Calculated properties

1. K5O2Br (Cmcm, no. 63): r2SCAN+rVV10 shifted to the HSE06 gap zero-frequency electronic refractive index 1.65, high-frequency dielectric constant ε∞ 2.71, refractive index n (λ = 589 nm) 1.81, birefringence in the long-wavelength limit 0.021, Δn at 589 nm 0.028, direct absorption onset at α = 1 μm⁻¹ 2.18 eV
2. AgScSnTe3 (P2_1/m, no. 11): r2SCAN+rVV10 electron effective mass for density of states calculations 1.0 m_e, effective conduction band density of states (300 K) 2.6e+19 cm^-3, energy offset of the second conduction band from the first 0.00 eV, mh 0.48 m_e, hole density-of-states effective mass 1.3 m_e, effective valence band density of states (300 K) 3.9e+19 cm^-3
3. Ca5YZn6 (Cmmm, no. 65): r²SCAN mean atoms-in-molecules (AIM) charge on Ca 1.29 e, mean atoms-in-molecules (AIM) charge on Y 1.45 e, mean atoms-in-molecules (AIM) charge on Zn -1.32 e
4. FeON (I4/mmm): r²SCAN energy separation to the next valence band of the same spin 0.28 eV
5. Rb5Te2I2 (Cmce, no. 64): r2SCAN+rVV10 principal EFG component Vzz at the Te site 40.4 ×10²¹ V/m², (Vxx − Vyy)/Vzz at the Te site 0.06, principal EFG component Vzz at the I site -0.83 ×10²¹ V/m², (Vxx − Vyy)/Vzz at the I site 0.78, absolute value of eQV_zz/h at the iodine nucleus 13.9 MHz, highest ν_NQR(I) 3.81 MHz
6. La2MgZn3Ge4 (P-4m2): r²SCAN nearest-neighbour Zn–Ge distance 2.46 Å, nearest-neighbour Mg–Ge distance 2.67 Å, nearest-neighbour La–Ge distance 3.27 Å
7. YAuGe (P-62m, no. 189): r²SCAN n(Y 4d) per atom summed over filled states 2.1, centre of gravity of the occupied Y 4d states with respect to the Fermi energy -2.94 eV, n(Au 5d) per atom summed over filled states 9.6, centre of gravity of the occupied Au 5d states with respect to the Fermi energy -5.23 eV, n(Ge 4s) per atom summed over filled states 1.4, centre of gravity of the occupied Ge 4s states with respect to the Fermi energy -9.07 eV
8. Ag3TcBr2Cl6 (C2/m, no. 12): r2SCAN+rVV10 Tc magnetic moment 1.86 Bohr magnetons, Br magnetic moment -0.09 Bohr magnetons